r2SCAN meta-GGA run on Ba4Bi2S (C2/m), neutral S vacancy, 28-atom cell finished: average nearest-neighbor outward relaxation at the defect site = 0.109 Å, largest displacement magnitude among host-lattice atoms = 0.225 Å
r2SCAN meta-GGA run on Zr₂In₉ (P3̄, trigonal), neutral In-site vacancy (10-fold site), 33-atom cell finished: average nearest-neighbor outward relaxation at the defect site = -0.091 Å, largest displacement magnitude among host-lattice atoms = 0.224 Å
r2SCAN meta-GGA run on TiRhCoIn (I4̄m2, tetragonal), neutral Rh-site vacancy, 32-atom cell finished: average nearest-neighbor outward relaxation at the defect site = -0.081 Å, largest displacement magnitude among host-lattice atoms = 0.196 Å
r2SCAN meta-GGA run on LaTlSe2 (R-3m), neutral Se-on-Tl antisite, 28-atom cell finished: average nearest-neighbor outward relaxation at the defect site = 0.008 Å, largest displacement magnitude among host-lattice atoms = 0.028 Å
r2SCAN meta-GGA run on ZrCu₆Ga₆ (C2/m, monoclinic), neutral Cu antisite on the Ga site (site 3 of 3), 26-atom cell (remark: doubtful: the result may have an error that comes from the set-up or the analysis) finished: average nearest-neighbor outward relaxation at the defect site = -0.003 Å
r2SCAN meta-GGA run on LaRuCoB₂ (I4̄m2, tetragonal), neutral La antisite on the Co site, 25-atom cell finished: average nearest-neighbor outward relaxation at the defect site = 0.492 Å, largest displacement magnitude among host-lattice atoms = 0.499 Å
r2SCAN meta-GGA run on Nb2CrFe3 (R-3m), neutral Fe vacancy, 24-atom cell (remark: doubtful) finished: average nearest-neighbor outward relaxation at the defect site = -0.039 Å, largest displacement magnitude among host-lattice atoms = 0.145 Å
r2SCAN meta-GGA run on ZrSnS₂Se₂ (Cm, monoclinic), neutral S antisite on the Sn site, 24-atom cell finished: average nearest-neighbor outward relaxation at the defect site = -0.047 Å, largest displacement magnitude among host-lattice atoms = 0.251 Å
r2SCAN meta-GGA run on ordered Ga₀.₂₅Al₀.₇₅Sb (P3m1, trigonal), neutral Sb-site vacancy (site 1 of 4), 32-atom cell finished: average nearest-neighbor outward relaxation at the defect site = -0.137 Å, largest displacement magnitude among host-lattice atoms = 0.709 Å
DFT (PBEsol) run on Ca₄SmB₃O₁₀ (Cm, monoclinic), neutral B-site vacancy (site 1 of 2), 36-atom cell finished: average nearest-neighbor outward relaxation at the defect site = -0.090 Å, largest displacement magnitude among host-lattice atoms = 0.581 Å
r2SCAN meta-GGA run on Ba₂ScHfO₆ (Fm3̄m, cubic), neutral Sc antisite on the Ba site, 30-atom cell finished: average nearest-neighbor outward relaxation at the defect site = -0.035 Å, largest displacement magnitude among host-lattice atoms = 0.533 Å
r2SCAN meta-GGA run on Rh₂Cu (P3̄m1, trigonal), neutral Rh-site vacancy, 27-atom cell finished: average nearest-neighbor outward relaxation at the defect site = -0.038 Å, largest displacement magnitude among host-lattice atoms = 0.062 Å